DFT results

At the HSE06 level, ordered Sr₀.₅Ca₀.₅SbN [Pm, no. 6] shows an energy of mixing from CaSbN and SrSbN in the P21/m structure of 22.15 meV/atom.
At the PET-MAD-S 1.6 (machine-learned potential) level, Ga₅NAs₄ [I-4m2, no. 119] shows a bulk modulus of 79 GPa.
According to PBEsol, LaPd₄Zn₂ [I4/mmm, no. 139] has a density of states within about 0.2 eV of the Fermi level of 0.400 states/eV per atom, a shear modulus (Hill average) of 31.28 GPa, a Young's modulus (Hill average) of 86.95 GPa, an elastic constant C11 of 174.6 GPa, an elastic constant C12 of 136.2 GPa and an elastic constant C13 of 91.90 GPa.
According to HSE12s, SnAgGe [F-43m] (on the lattice of SnPtGe) has a density of states within about 0.2 eV of the Fermi level of 0.479 states/eV per atom.